DFT results

amorphous SiO2 with 4.1 OH per nm², reaction O-H* + Ru(tmm)(CO)3 → O-Ru(CO)3(tmm·H)* (Ru(tmm)(CO)3 = tricarbonyl(trimethylenemethane)ruthenium) at a full inhibitor layer of phenol (bound by phenol + OH* → C6H5O* + H2O; 4.1 per nm²), less one molecule per cell,, 1.45 nm² cell / r²SCAN+rVV10 (remark: not checked against measurements; one patch of a glass that a learned potential made; the slab has a lower form) / reaction energy from the separated reactants to the adsorbed products: 1.14 eV
bare Cu(111) slab, reaction Ru(acac)3 → Ru(acac)2* + acac* (Ru(acac)3 = tris(acetylacetonato)ruthenium), 1.48 nm² of surface per supercell / rev-vdW-DF2//r²SCAN+rVV10 (remark: not checked against measurements) / reaction energy from the separated reactants to the adsorbed products: -0.77 eV
non-crystalline HfO2 with 6.7 surface OH groups per square nanometer, reaction [C3H7O]* + Hf(NMe2)4 → NMe2* + [C3H7O]Hf(NMe2)3 (Hf(NMe2)4 = tetrakis(dimethylamido)hafnium) at a full inhibitor layer of isopropanol (bound by iPrOH + OH* → C3H7O* + H2O; 5.0 per nm²), 1.19 nm² of surface per supercell / r²SCAN+rVV10 (remark: not checked against measurements; one patch of a glass that a learned potential made) / reaction energy from the separated reactants to the adsorbed products: -0.11 eV
bare amorphous Al2O3, reaction Ru(EtCp)2 → Ru(EtCp)* + EtCp* (Ru(EtCp)2 = bis(ethylcyclopentadienyl)ruthenium) at a full inhibitor layer of aniline (bound by aniline → C6H6N* + H*; 2.7 per nm²), less one molecule per cell,, 1.11 nm² cell / r²SCAN+rVV10 (remark: not checked against measurements; one patch of a glass that a learned potential made) / reaction energy from the separated reactants to the adsorbed products: 2.49 eV
clean (100) surface of TiN, reaction RuO4 → RuO3* + O* at a full inhibitor layer of 1-hexyne (bound by BuCCH → C6H9* + ½ H2; 5.6 per nm²), 1.78 nm² of surface per supercell / r²SCAN+rVV10 (remark: not checked against measurements; a surface atom is drawn up, over an unknown barrier; other bonds change too; the inhibitors move aside, over an unknown barrier) / reaction energy from the separated reactants to the adsorbed products: -6.48 eV
hydroxylated (0001) surface of wurtzite ZnO with 5.6 bridging OH groups per nm², reaction Ru(EtCp)2 → Ru(EtCp)* + EtCp* (Ru(EtCp)2 = bis(ethylcyclopentadienyl)ruthenium), 1.08 nm² of surface per supercell / optB88-vdW//r²SCAN+rVV10 (remark: not checked against measurements; the polar slab has an unscreened field) / reaction energy from the separated reactants to the adsorbed products: -0.87 eV
bare Ru(0001) slab, reaction C3H8ClSi* → CH2* + C2H6ClSi* at a full inhibitor layer of chlorotrimethylsilane (bound by SiMe3Cl → SiC3H8Cl* + ½ H2; 2.5 per nm²), 1.57 nm² of surface per supercell / rev-vdW-DF2//r²SCAN+rVV10 (remark: r2SCAN+rVV10 missed its lab check on layers' densities and losses; some of the layer's molecules broke further as it was packed; the products may lie far above their lowest places) / reaction energy to the adsorbed products: -0.29 eV
amorphous WO3 with an OH density of 4.1 nm⁻², as a model of native W oxide, reaction Hf(NMe2)4 → HfC8H24N4(H2)* (in which the surface's O-H bond parts, with what it took from the surface in brackets; Hf(NMe2)4 = tetrakis(dimethylamido)hafnium) at a full inhibitor layer of butylphosphonic acid (bound by BuPO3H2 + OH* → PC4H10O3* + H2O; 1.4 per nm²), less one molecule per cell,, 1.46 nm² of surface per supercell / HSE06-D3(BJ)//r²SCAN+rVV10 (remark: not checked against measurements; one patch of a glass that a learned potential made) / reaction energy from the separated reactants to the adsorbed products: -4.26 eV
bare Co(0001), reaction RuCp2 → C10H9Ru* + H* (by C-H scission; RuCp2 = bis(cyclopentadienyl)ruthenium), 0.84 nm² cell / rev-vdW-DF2//r²SCAN+rVV10 (remark: not checked against measurements) / ΔE, separated reactants → adsorbed products, annealed surface: -1.24 eV
amorphous MoO3 with 4.1 OH per nm² (a model of molybdenum's native oxide), carrying the product of Mo(cht)(CO)3 → Mo(cht)(CO)2* + CO, reaction Mo(cht)(CO)2* + H2 → MoH(cht)(CO)2* + H* (with that H on an atom that held the fragment), 1.46 nm² of surface per supercell / HSE06-D3(BJ)//r²SCAN+rVV10 (remark: not checked against measurements; one patch of a glass that a learned potential made; the precursor's own reaction is doubtful; the reference surface relaxed to a lower form; the surface rearranged as it relaxed) / reaction energy from the separated reactants to the adsorbed products: -0.36 eV
bare W(110) slab, reaction [C6H5S]* + HfCl4 → Cl* + [C6H5S]HfCl3* at a full inhibitor layer of benzenethiol (bound by PhSH → C6H5S* + ½ H2; 2.0 per nm²), less one molecule per cell,, 1.48 nm² of surface per supercell / r²SCAN+rVV10 (remark: not checked against measurements) / reaction energy from the separated reactants to the adsorbed products: -2.39 eV
disordered RuO2 layer on Ru(0001), with 3.8 OH per nm² (a model of ruthenium's native oxide), reaction [C4H10O3P]H* + Ru(EtCp)2 → [C4H10O3P]Ru(EtCp)* + EtCpH (Ru(EtCp)2 = bis(ethylcyclopentadienyl)ruthenium) at a full inhibitor layer of butylphosphonic acid (bound by BuPO3H2 + OH* → PC4H10O3* + H2O; 3.8 per nm²), 1.57 nm² of surface per supercell / rev-vdW-DF2//r²SCAN+rVV10 (remark: not checked against measurements; its electronic state is in doubt; one patch of a glass that a learned potential made) / ΔE_rxn (separated reactants → separated products): 1.48 eV
amorphous Si3N4 surface with 4.3 NH2 nm⁻² and 4.3 NH nm⁻², reaction [C2H4S2]H* + Hf(NMe2)4 → [C2H4S2]Hf(NMe2)3* + HNMe2 (Hf(NMe2)4 = tetrakis(dimethylamido)hafnium) at a full inhibitor layer of 1,2-ethanedithiol (bound by ethanedithiol + NH2* → C2H5S2* + NH3; 3.4 per nm²), 1.16 nm² of surface per supercell / optB88-vdW//r²SCAN+rVV10 (remark: not checked against measurements; its edge-sharing tetrahedra may be unusually reactive; one patch of a glass that a learned potential made; the reference layer relaxed to a lower form; the slab has a lower form) / reaction energy from the separated reactants to the adsorbed products: -2.04 eV / ΔE_rxn (separated reactants → separated products): -1.16 eV
Si(100)-(2×1), with one Cl on each dimer atom, reaction MoOCl4 → MoOCl4 (which only trades Cl with the surface, and is left with no bond to it), 1.18 nm² cell / optB88-vdW//r²SCAN+rVV10 (remark: not checked against measurements; a product has no bond to the surface, and might desorb) / reaction energy from the separated reactants to the adsorbed products: -0.40 eV